Crystal  Symmetry  Functional  Result
cubic Th3As4  I-43d, No. 220  r2SCAN+rVV10  mean on site force constant (Th) 144 N/m; mean on site force constant (As) 113 N/m
Heusler SnMnNi2  -  r2SCAN  mean on site force constant (Ni) 84 N/m; mean on site force constant (Mn) 118 N/m; mean on site force constant (Sn) 173 N/m
tetragonal RuLi2F6  P42/mnm, No. 136  r2SCAN  mean on site force constant (Li) 49 N/m; mean on site force constant (Ru) 721 N/m; mean on site force constant (F) 147 N/m
trigonal AlLaSi2  P-3m1, No. 164  r2SCAN  mean on site force constant (La) 106 N/m; mean on site force constant (Al) 115 N/m; mean on site force constant (Si) 128 N/m
Zn3BeSe4  I-42m  r2SCAN  mean on site force constant (Zn) 103 N/m; mean on site force constant (Be) 108 N/m; mean on site force constant (Se) 148 N/m
monoclinic zirconium fluoride  P21/c, No. 14  r2SCAN  mean on site force constant (Zr) 423 N/m; mean on site force constant (F) 137 N/m
monoclinic Cu2(CH4N2S)(CN)2  P21, No. 4  r2SCAN  mean on site force constant (Cu) 129 N/m; mean on site force constant (C) 701 N/m; mean on site force constant (N) 764 N/m; mean on site force constant (H) 271 N/m; mean on site force constant (S) 225 N/m
orthorhombic erbium cobaltite  Pnma, No. 62  r2SCAN+U  mean on site force constant (Er) 254 N/m; mean on site force constant (Co) 439 N/m; mean on site force constant (O) 235 N/m
orthorhombic Cu2CaO4  Pmna, No. 53  r2SCAN  mean on site force constant (Ca) 112 N/m; mean on site force constant (Cu) 432 N/m; mean on site force constant (O) 226 N/m
perovskite CoNaF3  -  r2SCAN+U  mean on site force constant (Na) 52 N/m; mean on site force constant (Co) 217 N/m; mean on site force constant (F) 98 N/m
orthorhombic La2BaSe4  Pnma, No. 62  r2SCAN+rVV10  mean on site force constant (Ba) 64 N/m; mean on site force constant (La) 113 N/m; mean on site force constant (Se) 78 N/m
orthorhombic Y2TeS2  Immm, No. 71  r2SCAN+rVV10  mean on site force constant (Y) 129 N/m; mean on site force constant (Te) 84 N/m; mean on site force constant (S) 113 N/m